Calculated properties

compound & space group & system & theory & remark & result \\
\hline
reduced-density amorphous InGaZnO4 (ρ = 5.53 g cm⁻³) & - & metal with a share of the trapped electrons at an O vacancy (charge 0) & LAK ΔSCF on r2SCAN geometries & not checked against measurements; a learned potential made the glass; some sites may ionize in a larger cell; some sites include a lasting rearrangement of the glass & shift in In 3d core-electron binding energy (ΔCEBE) from the In average of the film without defects, maximum of 26 indium sites 0.59 eV; 1σ scatter in ΔE_B(In 3d) over 26 sites where the atom is In 0.33 eV; average In 3d chemical shift for indium bonded to 5 O (3 sites, relative to the mean indium binding energy in the defect-free film) -0.28 eV \\
monoclinic Ga2O3 & - & Ca_Ga–Hf_Ga, charge +1, spin 1/2, on the Ga site with 6 O at a mean 2.00 Å and the Ga site with 6 O at a mean 2.00 Å, about C1 symmetry, nucleus: Ga with 6 O at 1.93 to 2.07 Å, 2.07 Å from the atom with the most spin & r2SCAN on HSE06 geometries & - & ⁶⁹Ga quadrupolar coupling constant C_Q 12.5 MHz; spin density integrated over the atom's Voronoi cell -0.006 electrons \\
fragmentation of surface-bound Al(N(CH3)2)(Cp) into the adsorbates Al(Cp) and N(CH3)2 on RuAl(110) terminated by aluminum and ruthenium & - & - & harmonic transition-state theory on rev-vdW-DF2 & this method missed its lab check on barriers; an adsorbate's ring lies on the surface, and has nearly left its metal; the saddle has no imaginary mode on a rigid slab; a much lower path may exist & 200 °C forward rate constant, log10(k/s⁻¹) 2.2; 300 °C forward rate constant, log10(k/s⁻¹) 4.2; 400 °C forward rate constant, log10(k/s⁻¹) 5.5; log₁₀(k_−1/s⁻¹), reverse step, per site with θ = 1 for each reacting adsorbate, T = 300 °C 8.7 \\
Ge-I & - & As_Ge–As_Ge, ground-state structure at each charge state q & DD-r2SCAN & - & lowest principal value of the force dipole tensor at defect charge q = 0 (positive when it dilates the crystal) 0.4 eV; middle principal value of the elastic dipole tensor P_ij at q = 0 (positive = expands the crystal) 0.4 eV; elastic dipole tensor, max. principal value (q = 0, > 0 for expansion) 7.6 eV \\
Ir(C2H4)2Cp adsorbed on Ir(211) precovered with 4.4 CO per nm² & - & 1.82 nm² cell & r2SCAN+rVV10//rev-vdW-DF2 & the same calculation in rev-vdW-DF2 missed its lab check on clean surfaces & formation energy (against Ir(C2H4)2Cp(g)) -4.31 eV; change in adsorption energy relative to the clean surface (positive = weaker binding) 1.31 eV \\
monoclinic HfO2 & P21/c & S_O–V_O, charge -1, spin 1/2, on the O site with 3 Hf at a mean 2.08 Å and the O site with 3 Hf at a mean 2.08 Å, about C1 symmetry, nucleus: S with 4 Hf at 2.37 to 3.03 Å and 1 O at 2.72 Å, part of the defect, 2.37 Å from the atom with the most spin & DFT-HSE06 & this charge is never the stable one; the isotropic part lacks core polarization & ³³S hfcc a_iso -3.18 MHz; b(³³S) [A∥ = a + 2b] 0.68 MHz \\
a Ga dangling bond (backed by three N) near the interface of SiO2 on the polar faces of GaN & - & 0.7 Å into the GaN from interface 1, the Ga face, (0001), of GaN against SiO2, total charge 0, reaction: Ga• + H2S → Ga-SH + H & LC-ωPBE & one path at one site in one model; the dangling bond's spin starts on another atom; a route with other bond changes is lower; the released atom ends up bonded, not free; not checked against measurements & forward energy barrier 1.77 eV; activation energy for the reverse reaction, E_a,r 1.16 eV \\
initially bare tetragonal SrTiO3(001), TiO2-ended, after replacing 14.9 O per nm² by S & - & 1.21 nm² surface cell & r2SCAN+rVV10 & a rebuilt layer, which a real surface needn't reach & vacuum level shift relative to the unmodified surface, referenced to the electrostatic potential deep in the slab 1.27 eV \\
(0001)-oriented β-Si3N4 covered by OH and NH species at respective areal densities of 6.0 and 6.0 per nm² & - & etch step (*N)SiF3 + HF(g) + HF(g) → *NH + HF(g) + SiF4(g) (HF breaking the last Si-N back bond, with a second HF as the proton's relay; once the site has reacted with 2 HF), 1.50 nm² surface cell & rev-vdW-DF2//r2SCAN+rVV10 & r2SCAN+rVV10 missed its lab check on barriers; the adsorbed state has already changed a bond; the surface is metastable, as it has a lower form & barrier height ΔE‡ above the adsorbed pre-reaction complex 1.45 eV \\
gaseous SiMe2(SMe) & - & name: (methanethiolato)dimethylsilicon & G0W0@ωB97X-D3(BJ)//ωB97X-D3(BJ) & not checked against measurements & BE of occupied level 7 (levels counted from the highest, degeneracies grouped) 12.6 eV; BE of occupied level 8 (levels counted from the highest, degeneracies grouped) 14.0 eV; BE of occupied level 9 (levels counted from the highest, degeneracies grouped) 14.5 eV; BE of occupied level 10 (levels counted from the highest, degeneracies grouped) 14.9 eV; BE of occupied level 11 (levels counted from the highest, degeneracies grouped) 15.6 eV; BE of occupied level 12 (levels counted from the highest, degeneracies grouped) 15.9 eV \\
surface reaction SiH3Cl_ad → SiH3_ad + Cl_ad on Si-terminated MoSi2(112) (tetragonal phase) in the presence of 5.6 coadsorbed I per nm² & - & surface cell area 1.24 nm² & optB88-vdW//rev-vdW-DF2 & not checked against measurements; the surface itself rearranges; the search may have missed a lower arrangement of the layer & reaction energy for separately adsorbed reactants and products 0.28 eV \\
one vanadium atom on free-standing monolayer 1H-MoSe2 with oxygen in place of one selenium of the upper face & - & adsorbed from above, 81-atom sheet supercell & HSE06+rVV10 on r2SCAN+rVV10 geometries & - & highest occupied molecular orbital (HOMO) energy with respect to the vacuum on the atom's side of the sheet -4.34 eV; energy of the lowest unoccupied state referenced to the atom-side vacuum level -3.80 eV \\